Computed values

1. bare Cu(100), surface Cu atom (bonded to 8 Cu, and to Cl and Mo of the adsorbate; level with the adsorbate-free surface's top heavy atom) beside intact adsorbed MoO2Cl2, coverage 0.99 per nm²: r2SCAN on r2SCAN+rVV10 geometries (remark: at best metastable, as a reacted form is lower) net Bader charge of the copper atom in the ground state 0.01 e, final-state Bader charge of Cu, including the core-hole charge 0.51 e